Calculated properties

r2SCAN predicts that MnFe2Co8Ni(010) (Cmm2, no. 35) (d_slab = 10.5 Å) (remark: doubtful: it includes the strain energy of another functional's geometry) has a surface energy of 2.22 J/m².